Formula & System & Method & ∠N–Ir–N [°] \\
\hline
gaseous Ir(iPr-amd)(C2H4)⁺ & doublet, cation of: (N,N'-diisopropylacetamidinato)(ethylene)iridium & ωB97X-D3(BJ) & 65 \\